{"formula": "Al1 Cu1 Ga1 O6 P1", "sg": "Cc", "xc": "DFT-HSE06", "average volume per atom [Å^3/atom]": 18.4}